DFT results

crystal, space group, system, functional, theoretical bandgap [eV]
GaNbO4, "C2/m, #12", -, HSE06, 5.13
MgPd2Zn, "P4/mmm, #123", "P4/mmm chemical order, 33% hetero-pairs", MS0, 0.00